First-principles data

formula & space group & theory & G-modulus [GPa] & E [GPa] \\
\hline
Th(CN2)2 & R-3 & r²SCAN & 7 & 20 \\